Calculated properties

Crystal	Symmetry	Case	Method	Remark	Result
BaSr2CaS4	Cmmm	(001) plane strained biaxially by -3%, remaining dimensions unchanged	TPSS	-	hole effective mass (harmonic mean over directions) 0.534 mₑ
CsPbCoH6	Cm	-	optB86b-vdW	doubtful	hole effective mass (harmonic mean over directions) 3.059 mₑ
HfZr2S3Se3	Cm	-	rev-vdW-DF2	-	hole effective mass (harmonic mean over directions) 0.292 mₑ
Mg2AlSbN4	Pmn21	uniaxial strain ∥ [001]: +1.5%	GGA-PBEsol	-	hole effective mass (harmonic mean over directions) 1.365 mₑ; energy relative to the unstrained structure 1.723 meV atom⁻¹; σ_uniaxial (tensile > 0) 3.058 GPa
C2H6Te2	P212121	-	r2SCAN+rVV10	-	hole effective mass (harmonic mean over directions) 1.099 mₑ
C2H4P4	Cc	3 GPa	rVV10	-	hole effective mass (harmonic mean over directions) 1.762 mₑ
C2H9N4Te4P	Cc	2.5 GPa	PBEsol+D3	-	hole effective mass (harmonic mean over directions) 1.008 mₑ
Al6Se5S	P3m1	(0001) plane strained biaxially by +3%, remaining dimensions unchanged	DFT-LDA	-	hole effective mass (harmonic mean over directions) 0.607 mₑ
Ca3CdO4	Pmmm	-	r²SCAN	doubtful	hole effective mass (harmonic mean over directions) 1.088 mₑ
Ge2Sn2Se3Te	P4mm	-	r²SCAN	-	hole effective mass (harmonic mean over directions) 0.072 mₑ
lead(II) carbonate (PbCO3)	Pmmn	-	DFT-LDA	doubtful	hole effective mass (harmonic mean over directions) 2.617 mₑ
SnMgSSe	-	sheet, +2.25% in-plane biaxial strain	WC	-	hole effective mass (harmonic mean over directions) 1.233 mₑ; energy relative to the unstrained structure 10.23 meV atom⁻¹; mean normal membrane stress (tension positive) 1.938 N/m
TiNiCl6	P-31m	-	vdW-DF-cx	-	hole effective mass (harmonic mean over directions) 1.285 mₑ; highest spin moment of any atom 1.339 μB
Cd6HgTe7	R3m	-	r²SCAN	-	hole effective mass (harmonic mean over directions) 0.184 mₑ
Sn2SSeTe2	P2	-	HLE17	-	hole effective mass (harmonic mean over directions) 0.337 mₑ; median optical transition energy E_med 1.858 eV
SiN2	Pa-3	+2.4% biaxial strain in the (001) plane, other dimensions held	SCAN+rVV10	doubtful	hole effective mass (harmonic mean over directions) 0.709 mₑ